Q: What does HSE06 give for triclinic CoTe₇Se₈O₃₂ [P1, no. 1]?
A: The theoretical band gap Eg is 0.80 eV.

Q: What does r²SCAN give for orthorhombic Ba₄Ag₃In [Pmm2, no. 25]?
A: The mass per unit volume is 5.45 g/cc, the E_hull (compound itself excluded from the hull) is 28 meV per atom, the cohesive energy (E_coh) is 2.71 eV atom⁻¹ and the DOS at EF is 0.62 per eV per atom.

Q: What does r²SCAN give for hexagonal CaLaIn(101̄3) [P6₃/mmc, no. 194]?
A: The γ_surf is 0.91 J/m2.

Q: What does r²SCAN give for Cd4Te3Se [Pmm2]?
A: The clamped-ion permittivity ε∞ computed with the r2SCAN functional is 7.32.

Q: What does r²SCAN+rVV10 give for monoclinic Cd₃In₂Te₆ [C2, no. 5]?
A: The bulk modulus K is 32 GPa.

Task: estimate the r²SCAN result for orthorhombic Ca₃Ag₃Ga₈ [Immm, no. 71].
Answer: mass per unit volume 6.14 g/cc, E_hull (compound itself excluded from the hull) -13 meV per atom, cohesive energy (E_coh) 3.11 eV atom⁻¹ and DOS at EF 0.26 per eV per atom

Task: estimate the HSE06 result for orthorhombic YAgSe₂ [P2₁2₁2₁, no. 19].
Answer: theoretical smallest valence-to-conduction band separation at the same k-point 2.09 eV, mass per unit volume 5.88 g/cc and E_hull (compound itself excluded from the hull) 7 meV per atom
In experiments on YAgSe2 (P212121), the density is 5.79 g/cm³ (orthorhombic, AgErSe2 type, X-ray density).

Q: What does r²SCAN give for tetragonal TaPd₆In [P4/mmm, no. 123]?
A: The cell volume per atom is 15.7 Å^3/atom.